AgAlTe2 (space group I-42d)
functional: r²SCAN
electronic permittivity by r2SCAN: 7.59

BaCuSe3Y (space group Cmcm)
functional: r²SCAN
electronic permittivity by r2SCAN: 6.77

FH4Li5 (space group R3m)
functional: r²SCAN
electronic permittivity by r2SCAN: 2.73

ClNO2Rb2 (space group Pmc21)
functional: r²SCAN
electronic permittivity by r2SCAN: 2.44

Br2NbS2 (space group P-1)
functional: r²SCAN
electronic permittivity by r2SCAN: 5.29

mixed-valence perovskite AuCsI3
functional: r²SCAN
electronic permittivity by r2SCAN: 11.46

Ac2BeO6Sn (space group R-3)
functional: r²SCAN
electronic permittivity by r2SCAN: 4.47

CaS8Si2Sr3 (space group P1)
functional: r²SCAN
electronic permittivity by r2SCAN: 4.39